Calculated properties

## Mn2CdSSe2 in No. 44, fixed CdZn2SSe2 cell
DFT-PBEsol results
density of states within about 0.2 eV of the Fermi energy: 0.229 states/eV per atom
spin polarisation in the vicinity of the Fermi level: -40.06 %
maximum local spin moment: 4.229 μB

## ScSbS2 in No. 15
DFT-PBEsol results
formation energy from the elements: -1.2 eV/atom

## NbLuN2 in No. 194
SCAN+rVV10 results
V/N: 12 A^3/atom

## WRuNiSi3 in R3m
DFT-r2SCAN results
V/N: 15 A^3/atom

## BiSbSeTe2 in No. 5, P = 2 GPa
PET-OMAD-S (machine-learned potential) results
V/N: 28 A^3/atom

## Al2K2S3Te in No. 5
MGGAC results
m_e*: 0.37 m_0

## BiP in R-3m, at 0.5 GPa
DFT-r2SCAN results
density of states within about 0.2 eV of the Fermi energy: 0.073 states/eV per atom
enthalpy with the C2/m phase taken as zero: 93.09 meV atom⁻¹

## AuSrP in No. 119
DFT (LDA) results
formation energy from the elements: -0.9 eV/atom